DFT results

formula & space group & system & method & remark & result \\
\hline
layered hexagonal (held flat) Al0.75Sc0.25N with Si on 4.17% of the cation sites and C on 4.17% of the anion sites & - & stress-free, one quasi-random Al34Sc12Si2C2N46 cell & HSE06 on r²SCAN+rVV10 geometries & this method missed its lab check & calculated band gap (counting any defect levels) 2.92 eV \\
Sn$_3$Sr$_4$O$_{10}$ & P2$_1$/c & - & HSE06 on r²SCAN+rVV10 geometries & the Ruddlesden-Popper cell can't hold tilts that may lower it & calculated band gap 3.97 eV \\
ZnO (wurtzite), Li content 16.7% and In content 16.7% of cation sites & - & stress-free, single Zn$_{32}$Li$_8$In$_8$O$_{48}$ special quasirandom structure, lowest-barrier path found without constraints for polarization reversal in 48 formula units & HSE06 on r²SCAN+rVV10 geometries & - & calculated band gap (at the transition state) 1.96 eV \\
wurtzite AlN with Mg on 8.33% of the cation sites and Zr on 8.33% of the cation sites & - & (0001) film at 0% biaxial strain, one quasi-random Al40Mg4Zr4N48 cell, lowest unconstrained path found for polarization reversal in 48 formula units & HSE06 on r²SCAN+rVV10 geometries & - & calculated band gap (at the transition state) 3.33 eV \\
tetragonal (P42/nmc) phase of Hf$_{0.25}$Zr$_{0.75}$O$_2$ doped with Mg on 3.12% of cation sites, with 1.56% of the O sites vacant for charge compensation & - & fully relaxed Zr$_{24}$Hf$_7$MgO$_{63}$ supercell, one special quasi-random structure & HSE06 on r²SCAN+rVV10 geometries & not checked against measurements & calculated band gap (counting any defect levels) 5.70 eV \\
HfO$_2$ with the monoclinic P21/c structure and dual cation substitution by Al (9.38%) and V (9.38%) & - & fully relaxed Hf$_{26}$Al$_3$V$_3$O$_{64}$ supercell, one special quasi-random structure & DFT (LDA) & not checked against measurements & calculated band gap (counting any defect levels) 1.86 eV \\
(Mg, Si) co-doped layered hexagonal GaN with 8.33% Mg and 8.33% Si on the cation sites, layers held flat & - & Ga$_{40}$Mg$_4$Si$_4$N$_{48}$ SQS supercell, one configuration, coherent with wurtzite (0001) at 0% biaxial strain & HSE06 on r²SCAN+rVV10 geometries & this method missed its lab check & calculated band gap (counting any defect levels) 3.08 eV \\
an α-In2Se3-type monolayer of In2SSe2 (S-In-Se-In-Se from the bottom) & - & the polar form is the one with its fourfold metal below, in the reversed form with its fourfold metal above, on the polar form's lattice & DFT (LDA) & not checked against measurements & calculated band gap 0.97 eV \\
a CuInP2S6-type monolayer of CuGaP2Se6 & - & relaxed from a polar start, dipole pointing up & HSE06 on r²SCAN+rVV10 geometries & not checked against measurements; another form is lower than the polar one & calculated band gap 1.89 eV \\
perovskite BaTiO3 with 4 La for Ba and 4 Al for Ti in 8 formula units & - & one quasi-random cell, stress-free, space group Cc & DD-PBE0 on r²SCAN+rVV10 geometries & not checked against measurements & calculated band gap 3.83 eV \\
Sn-substituted Pbca HfO$_2$ (antipolar orthorhombic), Sn/(all cations) = 6.25% & - & on a (001) polar-phase template at 0% epitaxial strain, in its own energetically favored orientation, one Hf$_{30}$Sn$_2$O$_{64}$ quasirandom configuration & r²SCAN+rVV10 & not checked against measurements & calculated band gap (counting any defect levels) 4.55 eV \\
ZrO$_2$ (polar orthorhombic Pca2₁) doped with Sr on 6.25% of the cation sublattice and charge-balanced by vacancies on 3.12% of O sites & - & on a (001) polar-phase template at 0% epitaxial strain, in its own energetically favored orientation, one Zr$_{30}$Sr$_2$O$_{62}$ quasirandom configuration & HSE06 on r²SCAN+rVV10 geometries & not checked against measurements & calculated band gap (counting any defect levels) 5.04 eV \\